## Cs2Sr2PAs (#99), silicon substitutional on arsenic (Si_As), with 12.5% silicon
LMBJ results
remark: doubtful: differences from other cells or methods may come from unequal k-meshes, smearings or other settings
largest spin moment on one atom: 0.174 μB

## Cs2V5O13 (#107)
r2SCAN+D3(BJ) results
largest spin moment on one atom: 0.632 μB

## Na3VBr6 (C2)
r2SCAN+D3(BJ)-ATM results
largest spin moment on one atom: 1.922 μB

## BaCrSn2F8 (#2)
LDA+U results
largest spin moment on one atom: 3.716 μB

## MgMn2SnO6 (R3)
r2SCAN+rVV10 results
largest spin moment on one atom: 4.091 μB

## Pd9NiIn2 (#123), iron substitutional on palladium (Fe_Pd) (site 3 of 4), 1 of 18 replaced
HISS results
largest spin moment on one atom: 3.601 μB

## Mn2CoO6 (P-31m)
HSE06+D3(BJ) results
remark: doubtful
largest spin moment on one atom: 2.998 μB

## PdNiF6(11-20) surface (#148), 4.9 Å thick layer
PBEsol+U results
largest spin moment on one atom: 1.808 μB